Compound; Symmetry; Case; Theory; Result
TbV4Fe8; I4/mmm, No. 139; (100)-oriented surface, outermost layer V, subsurface Fe and, on the other side, outermost layer TbV2Fe2, subsurface V; r2SCAN; "mean surface energy 2.31 J/m²; mean tensile surface stress averaged over directions 0.1 N/m"
TiTaGeC; P63mc, No. 186; (0001)-oriented surface, outermost layer Ge, subsurface Ta and, on the other side, outermost layer Ti, subsurface C; r2SCAN; "mean surface energy 2.27 J/m²; mean tensile surface stress averaged over directions 2.3 N/m"
CaCu3Co4O12; Im-3, No. 204; (100)-oriented surface, outermost layer CaCu3O4, subsurface 2 O and, on the other side, outermost layer 2 O, subsurface 2 O and 4 Co; r²SCAN+U; "mean surface energy 1.40 J/m²; mean tensile surface stress averaged over directions 0.2 N/m"
Fe4AlSi3; P4/mmm, No. 123; (001)-oriented surface, outermost layer 2 Fe, subsurface 2 Si and, on the other side, outermost layer AlSi, subsurface 2 Fe; r2SCAN; "mean surface energy 3.46 J/m²; mean tensile surface stress averaged over directions 3.3 N/m"
TeSe5; C2, No. 5; (111)-oriented surface, outermost layer a half-occupied layer of Se, subsurface Se and Te and, on the other side, outermost layer a half-occupied layer of Se, subsurface Se, Se, Se and Te; r²SCAN+rVV10; "mean surface energy 0.26 J/m²; mean tensile surface stress averaged over directions 0.3 N/m"
RbMnCl3; Pm-3m; (100) surface, ending in RbCl over MnCl2 and, on the other side, ending in MnCl2 over RbCl; r²SCAN+U; "mean surface energy 0.25 J/m²; mean tensile surface stress averaged over directions 0.5 N/m"
TaVO5; P21/c, No. 14; (100)-oriented surface, outermost layer O, subsurface V and 2 O and, on the other side, outermost layer O, subsurface V and O; r2SCAN; "mean surface energy 0.61 J/m²; filled surface states above valence top 0.25 eV; mean tensile surface stress averaged over directions 0.0 N/m"
Ti2VPd; P4/mmm, No. 123; (001)-oriented surface, outermost layer Ti, subsurface V and, on the other side, outermost layer Pd, subsurface Ti; r2SCAN; "mean surface energy 1.85 J/m²; mean tensile surface stress averaged over directions 1.6 N/m"
W2NiP3; C2/m, No. 12; (001)-oriented surface, outermost layer P, subsurface P and W and, on the other side, outermost layer W, subsurface P; r2SCAN; "mean surface energy 1.89 J/m²; mean tensile surface stress averaged over directions 0.0 N/m"
ZrW2; Fd-3m, No. 227; (111)-oriented surface, outermost layer W, subsurface Zr and, on the other side, outermost layer Zr, subsurface 3 W; r2SCAN; "mean surface energy 3.25 J/m²; mean tensile surface stress averaged over directions 1.9 N/m"
MnRhAs; P-62m, No. 189; (11-21)-oriented surface, outermost layer 2 As, subsurface 2 Mn and, on the other side, outermost layer RhAs, subsurface Mn; r2SCAN; "mean surface energy 1.05 J/m²; mean tensile surface stress averaged over directions 1.9 N/m"
AlV3O9; C2/c; (10-1) surface, ending in O over O; r2SCAN; "mean surface energy 0.54 J/m²; filled surface states above valence top 0.70 eV; mean tensile surface stress averaged over directions 0.0 N/m"